DFT results

Q: What does r2SCAN meta-GGA give for an ordered alloy with As on 1 of 8 N sites in AlN (P63mc) (wurtzite structure, neutral Al8N7As cell of symmetry P3m1, in shear on (10-10) along [-12-10], other stresses relaxed)?
A: The length of the most stretched Al–N bond at 0% shear strain is 1.962 Å, the length of the most stretched Al–N bond at 1.4% shear strain is 1.967 Å, the length of the most stretched Al–N bond at 3.5% shear strain is 1.974 Å, the length of the most stretched Al–N bond at 7% shear strain is 1.989 Å, the length of the most stretched Al–N bond at 10.5% shear strain is 2.007 Å and the length of the most stretched Al–N bond at 14% shear strain is 2.031 Å.